bare tetragonal SrTiO3(001), SrO-ended, etch step *OH + *OH → *O + H2O(g) (H2O forming from OH and a neighbouring OH; once the site has reacted with 2 HF), 1.21 nm² cell / HSE06-D3(BJ)//r2SCAN+rVV10 (remark: not checked against measurements; a better way to the gas may need less; the initial surface may have a lower form) / overall barrier including desorption (largest rise from any state to a later one): 2.00 eV
gas-phase dissociative ionization e⁻ + GeMe(OH)2 → GeMe(OH)⁺ + OH + 2 e⁻ / PBE0-D3(BJ)//ωB97X-D3(BJ) (remark: not checked against measurements) / 0 K thermochemical threshold energy: 11.08 eV
aq. reaction producing CH₃COOH + GeH₂(OH)(OGeH₃) from CH₃C(O)OOH + GeH₂(OH)(GeH₃), 1 molar in pure water, molecules treated as undissociated, explicit solvent omitted / r2SCAN-D4/SMD//B3LYP-D4 (remark: checked against only a few measurements) / ΔG_rxn at 25 °C: -358.2 kJ mol⁻¹
ZrO₂:Ca (Pca2₁, 3.12% cation-site substitution, 1.56% of O sites vacant for charge balance), (001) thin film under 0% biaxial strain, one quasirandom Zr₃₁CaO₆₃ supercell / r2SCAN (remark: not checked against measurements) / mean static relative permittivity at constant strain: 25.8 / out-of-plane static dielectric constant at fixed strain: 28.4 / mean optical dielectric constant: 4.96 / clamped static relative permittivity along a (long axis): 21.8 / static dielectric constant along b at fixed strain: 27.3 / static dielectric constant along the polar c axis at fixed strain: 28.4